crystal & symmetry & method & remark & energy of mixing from Ga4Al2AsSb5 and In4Al2AsSb5 in the C2 structure [meV/atom] \\
\hline
In$_{2}$Ga$_{2}$Al$_{2}$AsSb$_{5}$ & P1, triclinic & r2SCANh & doubtful: it includes the strain energy of another functional's geometry & 9.537 \\